- orthorhombic NaAg3F4 (space group Pmmn): r2SCAN avg. Bader charge (Na) 0.90 e, avg. Bader charge (Ag) 0.73 e, avg. Bader charge (F) -0.77 e
- Mg3Zn13 (space group Amm2): r2SCAN interband ε_2 averaged over 800–2500 nm 74
- rhombohedral Mg2InVO6 (space group R3): HSE06 theoretical band-gap energy 3.29 eV
- La4P2SeBr (space group P2/m): r²SCAN+rVV10 theoretical band-gap energy 0.00 eV